V3Cr2Mn (space group P4/mmm) by r2SCAN => mean Cr spin magnetic moment including the spin polarization it induces 1.87 Bohr magnetons, mean Mn spin magnetic moment including the spin polarization it induces 2.11 Bohr magnetons
La-Zn-Ga compound La₂Zn₁₅Ga₂ (space group R3̄m, rhombohedral) by r2SCAN => unscreened free-electron (Drude) plasma energy 4.28 eV, lowest of the three principal unscreened plasma energies 4.02 eV, lowest bulk plasmon energy 12.62 eV, −Re(ε)/Im(ε) at a wavelength of 633 nm 0.09, fraction of incident sunlight absorbed by an opaque specimen 32 %, light transmittance τv of a 10 nm layer 10 %
Pd-Al-Sn compound Pd₇Al₂Sn (space group I4/mmm, tetragonal) by r2SCAN => formation energy from the elements -0.60 eV per atom
C₃Si₂Ti₅ MAX phase by r2SCAN => partial DOS of Ti 3d states at EF per eV and Ti atom 0.45, partial DOS of Si 3p states at EF per eV and Si atom 0.14, partial DOS of C 2p states at EF per eV and C atom 0.035
Pt-Cu-Ga compound Pt₂CuGa₃ (space group R3̄c, rhombohedral) by r2SCAN => n(Ga 4p) per atom summed over filled states 2.0, centre of gravity of the occupied Ga 4p states with respect to the Fermi energy -3.87 eV
Rb₃Na₂IrO₆ (rubidium sodium iridium oxide) (space group C2/m, monoclinic), 193Ir Mössbauer resonance by r2SCAN => Ir isomer shift δ (vs. Ir metal) 1.47 mm/s
Ag-Zn-Ga compound Ag₃Zn₈Ga₂ (space group R3̄m, rhombohedral) by r2SCAN => distance between the nearest zinc and gallium atoms 2.41 Å, minimum Zn–Zn interatomic distance 2.51 Å, distance between the nearest silver and zinc atoms 2.59 Å, distance between the nearest silver and gallium atoms 3.00 Å
Tl₃Cu₂SnBr₉ (thallium copper tin bromide) (space group P3̄m1, trigonal) by r²SCAN+rVV10 => partial DOS of Tl 6s states at EF per eV and Tl atom 0.001, partial DOS of Tl 6p states at EF per eV and Tl atom 0.003, partial DOS of Cu 3d states at EF per eV and Cu atom 0.76, partial DOS of Sn 5s states at EF per eV and Sn atom 0.15, partial DOS of Sn 5p states at EF per eV and Sn atom 0.063, partial DOS of Br 4p states at EF per eV and Br atom 0.16